{"compound": "AlGa3Te3Se", "space_group": "Cm", "system": "-0.5% equibiaxial strain in (001)", "method": "rev-vdW-DF2", "atomic volume [A^3/atom]": 29.1}
{"compound": "diiron boride", "space_group": "I4/mcm", "system": "1.5 GPa", "method": "DFT (PBEsol)", "ΔV/V [%]": -0.619}
{"compound": "C4O2Te4", "space_group": "P21/c", "method": "r²SCAN+D3(BJ)", "atomic volume [A^3/atom]": 22.7}
{"compound": "Co3CuNi4", "space_group": "P4/mmm", "method": "mBEEF", "remark": "doubtful: it includes the strain energy of another functional's geometry", "E_f [eV per atom]": -0.01}
{"compound": "PTeF3", "space_group": "Pmn21", "system": "8 GPa", "method": "rev-vdW-DF2", "me* [m₀]": 0.69}
{"compound": "RbYO2", "space_group": "R-3m", "system": "[11-20], [1-100] shear strain component = +1.12%", "method": "HSE06@PBE", "theoretical Eg [eV]": 5.31}
{"compound": "La2Au6Al", "space_group": "P-3m1", "system": "-0.8% [0001] uniaxial strain", "method": "HSE06 hybrid DFT", "theoretical Eg [eV]": 0.00}
{"compound": "Pb2SnS3", "space_group": "Amm2", "system": "-1% uniaxial strain along [001]", "method": "r²SCAN+rVV10", "atomic volume [A^3/atom]": 25.0}
{"compound": "Cd3Zn2Se3Te2", "space_group": "R3m", "method": "HSE06 hybrid DFT", "theoretical Eg [eV]": 0.00}
{"compound": "Na4KI5", "space_group": "R-3m", "system": "keeping the Na4AgI5 lattice", "method": "mBJ", "me* [m₀]": 0.35}
{"compound": "CaSn2Te3", "space_group": "P-3m1", "system": "+2% (0001) biaxial strain, out-of-plane dimension fixed", "method": "DFT-LDA", "directionally averaged hole effective mass (harmonic mean) [m₀]": 0.122, "elastic strain energy [meV per atom]": 7.732, "direction-averaged in-plane stress σip (positive for tension) [GPa]": 1.937}
{"compound": "Y2CoNi4Si3", "space_group": "P-4m2", "method": "mBEEF", "electronic DOS in a window of about ±0.2 eV centered on the Fermi energy [states/eV per atom]": 0.613, "spin polarisation in the vicinity of the Fermi level [%]": -2.72, "largest single-site spin moment (m_max) [μ_B]": 1.848}
{"compound": "LuHBrI", "space_group": "P-3m1", "system": "P-3m1 atomic arrangement with 10% mixed pairs", "method": "r²SCAN+D3(BJ)", "theoretical Eg [eV]": 3.55}
{"compound": "Na2LaBiSe4", "space_group": "P2/m", "method": "WC", "remark": "doubtful: it includes the strain energy of another functional's geometry", "E_f [eV per atom]": -1.28}
{"compound": "Li2ScInS4", "space_group": "P2221", "method": "HSE06 hybrid DFT", "theoretical Eg [eV]": 3.84}
{"compound": "Mo2Al3", "space_group": "I4/mmm", "method": "LAK", "theoretical Eg [eV]": 0.00}
{"compound": "CsPbH", "space_group": "P21/m", "method": "LMBJ", "me* [m₀]": 0.17}
{"compound": "C16H22Br6F2Sb2Sn", "space_group": "P-1", "method": "DD-PBE0", "theoretical minimum direct band gap [eV]": 3.470}
{"compound": "nickel(II) orthosilicate", "space_group": "Fd-3m", "system": "-0.5% [111] uniaxial strain", "method": "HSE06 hybrid DFT", "remark": "doubtful: two programs disagree under PBEsol", "theoretical Eg [eV]": 4.61}
{"compound": "Zr2FeSi2", "space_group": "C2/m", "method": "DFT-LDA", "remark": "doubtful: it includes the strain energy of another functional's geometry", "E_f [eV per atom]": -0.94}
{"compound": "SrAg2GeS2Se2", "space_group": "P21212", "method": "r2SCAN meta-GGA", "E_f [eV per atom]": -0.84}
{"compound": "In7PAs6", "space_group": "R3m", "method": "MACE-MPA-0 (machine-learned potential)", "E_f [eV per atom]": -0.24}
{"compound": "RaAgSF", "space_group": "P4/nmm", "method": "PET-MAD-S 1.6 (machine-learned potential)", "remark": "without LO-TO splitting", "highest optical phonon frequency at Γ [cm^-1]": 272}
{"compound": "Ti8Ru3Ag", "space_group": "P4/mmm", "method": "HSE12s", "atomic volume [A^3/atom]": 15.6}